[DFT-PBEsol] GaB3P4 [Amm2], Ima2 order: relative energy E_rel (reference: P-43m ordering) = 9.230 meV/atom